Simulation summary

With r2SCAN+rVV10, we obtain for polar orthorhombic Hf₀.₅Zr₀.₅O₂ with Ce substituting for 12.5% of the cations ((001)-oriented film, ε = -2% (biaxial), one Hf₁₄Zr₁₄Ce₄O₆₄ special quasirandom structure, monodomain, x1 along the long cell axis, x3 along P referenced to fluorite) (remark: not checked against measurements) a stiffness tensor element c11 of 425 GPa, a stiffness tensor element c22 of 396 GPa, a stiffness tensor element c33 of 416 GPa, a stiffness tensor element c23 of 156 GPa, a stiffness tensor element c13 of 148 GPa and a stiffness tensor element c12 of 193 GPa.

Calculations on polar orthorhombic ZrO₂ with Te substituting for 12.5% of the cations (zero stress, single Zr₂₈Te₄O₆₄ SQS, single domain, axis 1 ∥ long axis, axis 3 ∥ P (fluorite reference)) with r2SCAN+rVV10 (remark: not checked against measurements) yield a stiffness tensor element c11 of 342 GPa, a stiffness tensor element c22 of 333 GPa, a stiffness tensor element c33 of 336 GPa, a stiffness tensor element c23 of 118 GPa, a stiffness tensor element c13 of 109 GPa and a stiffness tensor element c12 of 147 GPa.